{"compound": "orthorhombic ScVO₂Br₂", "space_group": "Pmm2", "method": "TASK", "density of states within about 0.4 eV of the Fermi level [states/eV per atom]": 0.336, "spin polarisation near the Fermi level [%]": 100, "largest spin moment on one atom [μB]": 2.051}
{"compound": "tetragonal Al₂PtPd", "space_group": "P4/mmm", "method": "MACE-MPA-0 (machine-learned potential)", "remark": "without LO-TO splitting", "top optical phonon [cm⁻¹]": 325}